Computed values

We ran OFR2 on Y$_{8}$RuIrSe$_{6}$ (space group Immm) (remark: doubtful: it includes the strain energy of another functional's geometry) and found that its energy of mixing from Y4IrSe3 and Y4RuSe3 in the Cmmm structure is 2.231 meV/atom.